DFT results

B<sub>4</sub>CoSc<sub>3</sub> (Immm, No. 71)
functional: GGA-PBE
computed E<sub>g</sub> sampled on the k-grid (possibly larger than the full-zone gap, set to 0 when less than 0.1 eV): 0.00 eV